Crystal	Space group	System	Functional	Remark	Result
bare GaN(10-10)	-	C atom (in C2H5; bonded to 2 H and C, and to Ga of the surface; one of 2 alike) of reacted AlEt3 (split into C2H5Al (on Ga and N) and 2 × C2H5 (on Ga)), coverage 1.01 per nm²	r2SCAN on r2SCAN+rVV10 geometries	other products may be lower	Bader charge of C (ground state) -0.35 e; Bader charge of C (with the core hole, counting its charge) -1.16 e; adsorbate's gain of Bader electrons with the core hole (which overstates the charge transfer) 0.38; range of the initial-state C 1s shifts over the like atoms (highest less lowest) 0.12 eV
non-crystalline Ga-Zn oxide of metal composition Ga:Zn = 1:5	-	Zn atom (bonded to 4 O; 2.82 Å from the defect) at interstitial H (charge -1; as H on metal; nearest metals Zn at 1.7 Å, Zn at 1.8 Å, Zn at 2.8 Å, Zn at 3.3 Å and Zn at 3.4 Å)	HSE06 on r2SCAN geometries	such values missed their lab check; a learned potential made the glass; usually not the lowest form at this charge	quadrupole coupling C_Q of ⁶⁷Zn -35.1 MHz
monoclinic O2Zr	-	interstitial H atom next to La replacing Zr, charge -1, spin 1/2, about C1 symmetry, nucleus: Zr with 7 O at 2.09 to 2.27 Å, 3.32 Å from the atom with the most spin	PBEsol on HSE06 geometries	hardly checked against measurements for such a metal; this charge is never the stable one; the orbital term is left out, and may be large; the isotropic part lacks core polarization	axial ⁹¹Zr hyperfine coupling b (A∥ = a + 2b) -5.44 MHz
HfO2	Pca21	interstitial Fe	r²SCAN	-	Bader charge of the Fe atom (defect charge -2) -0.08 e